Simulation summary

crystal, symmetry, case, method, remark, result
SrPdAl, P-62m, -, DFT-PBEsol, -, average DOS within approximately ±0.2 eV of the Fermi level 0.561 states/eV per atom; Hill shear modulus 24.48 GPa; Young's modulus (Voigt–Reuss–Hill average) 65.27 GPa; elastic constant C11 84.18 GPa; elastic constant C12 49.70 GPa; elastic constant C13 53.99 GPa
Pb2LaNbO6, C2/m, -, DFT-PBEsol, -, formation energy from the elements -2.28 eV atom⁻¹
L12 titanium trialuminide, -, -, DFT-PBEsol, -, average DOS within approximately ±0.2 eV of the Fermi level 0.592 states/eV per atom; mean magnitude of the group velocity on the Fermi surface 5.194 10⁵ m/s
NbRe2S3Se3, P3m1, -, PBEsol+DMFT, -, highest long-lived on-site d-electron moment in the paramagnetic (PM) phase 0.226 Bohr magnetons; largest instantaneous d-shell magnetic moment 1.704 Bohr magnetons; quasi-particle mass in units of the bare band mass 1.049
SnC, P-6m2, -, WC, doubtful: it includes the strain energy of another functional's geometry, energy relative to the R3m phase 793.8 meV atom⁻¹
GeIn4STe6, P-3m1, lattice parameters set to GeBi4STe6 values, DFT (LDA), -, average DOS within approximately ±0.4 eV of the Fermi level 0.414 states/eV per atom
IrIn2BiO8, Cmmm, -0.8% biaxial strain in the (001) plane, vdW-DF2, -, net magnetization 0.13 Bohr magnetons per atom
ordered HgSe0.6Te0.4, Imm2, under 1 GPa, SevenNet-l3i5 (machine-learned potential), -, atomic volume 32.4 A^3/atom